First-principles data

Compound & Space group & Method & Result \\
\hline
SbB$_5$O$_8$F$_2$ & Cmc2$_1$, #36 & r2SCAN & mean atomic volume 10.4 Å3/atom \\
Ra$_2$IBrF$_2$ & P2$_1$/m, #11 & r2SCAN & density 6.53 g/cm3; decomposition energy (negative if stable) 8 meV/atom; E$_{coh}$ per atom 4.46 eV/atom \\